{"formula": "Ru(C2H5) adsorbed on the Ru (10-15) facet", "xc": "r²SCAN+rVV10//rev-vdW-DF2", "remark": "the same calculation in rev-vdW-DF2 missed its lab check", "formation energy (against Ru(s), CH4(g) and H2(g)) [eV]": 0.70}
{"formula": "RhO(CH2CHCHCH2) adsorbed on the Rh (211) facet", "xc": "rev-vdW-DF2", "remark": "this method missed its lab check", "formation energy (against Rh(s), CH4(g), H2O(g) and H2(g)) [eV]": 2.68}
{"formula": "cyclo[C(CF3)CHC(CF3)OSiO] surface species on iridium (211)", "xc": "optB88-vdW//rev-vdW-DF2", "remark": "the same calculation in rev-vdW-DF2 missed its lab check", "formation energy (against HF(g), CH4(g), H2O(g), SiH4(g) and H2(g)) [eV]": 4.79}
{"formula": "fluorine incorporated in place of oxygen in a low-density amorphous InGaZnO4 network (mass density 5.53 g/cm³)", "case": "O site with Zn–O = 1.96 Å and In–O = 2.05, 2.07 Å before defect formation, EF = E_CBM, chemical potentials from ½F2 and ½O2", "xc": "HISS", "remark": "a learned potential made the glass; not checked against measurements; one site in one model", "formation energy (charge +1) [eV]": -0.64}
{"formula": "CH2 on CH3/Mo(110) at a precoverage of 7.1 CH3/nm²", "case": "slab cell with a surface area of 1.12 nm²", "xc": "optB88-vdW//rev-vdW-DF2", "remark": "the same calculation in rev-vdW-DF2 missed its lab check on clean surfaces; the layer rearranges into a higher form than its reference, and a lower one may exist", "formation energy (against CH4(g) and H2(g)) [eV]": 0.84, "change in adsorption energy from the clean surface (positive if weaker) [eV]": 0.54}